We ran rSCAN on InGaSbAs (P3m1) (remark: doubtful: it includes the strain energy of another functional's geometry) and found that its formation energy is -0.25 eV atom⁻¹.
When Ba2SrCaAg (P4/mmm) is calculated with PET-OMat-S (machine-learned potential), the C44 is 7.69 GPa, the Hill-averaged Poisson ratio is 0.278, the speed of sound (longitudinal, polycrystalline) is 2.685 km/s, the shear sound speed (polycrystalline) is 1.489 km/s and the θD from elastic constants is 132.5 K.
When CuHg2ScSe4 (I-4) (on the lattice of CuHg2AlSe4) is calculated with GW (G₀W₀@r²SCAN), the calculated electronic band gap is 1.26 eV.
Experiment gives InPO4 (orthorhombic, Cmcm) a refractive index of 1.618 (middle principal value). We ran PBEsol on InPO4 (C2221) and found that its softest optical mode frequency at q = 0 (negative if unstable) is 50.97 cm⁻¹, its average high-frequency dielectric constant is 2.753 and its directionally averaged long-wavelength refractive index is 1.659.
We ran r2SCAN on LiSb3O4Cl2 (Amm2) and found that its calculated direct band gap is 2.995 eV.
We ran r2SCAN on ordered MgSi0.5Sn0.5 (I4/mmm) and found that its mass density is 3.976 g/cc, its mean nearest-neighbor separation is 3.033 Å, its length of lattice vector a is 4.450 Å, its c lattice constant is 8.242 Å and its mean distance d_avg of the 12 nearest atoms from the Si site is 3.071 Å.
We ran r2SCAN on NiPt5Rh2 (I4/mmm) and found that its atomic volume is 14.4 Å³/atom.
We ran LDA on Al2B4N5As (R3) and found that its directional harmonic mean hole mass ⟨1/mh*⟩⁻¹ is 1.203 m_0.